Computed values

Si: the Si(001) surface with 1 C, 3 O and 2 H added, structure d3628c by PBEsol => energy difference ΔE with respect to the starting configuration -0.70 eV